{"formula": "gas-phase reaction PdMe2(tmeda) → PdMe2 + tmeda", "case": "tmeda: tetramethylethylenediamine", "xc": "PBE0-D3(BJ)", "R(Pd-N_LG) in the reactant, LG = leaving group [Å]": 2.245, "total Wiberg-Mayer bond index to the leaving ligand": 0.35, "Bader charge of the leaving ligand in the reactant [e]": 0.20, "De to unrelaxed fragments [kJ mol⁻¹]": 199}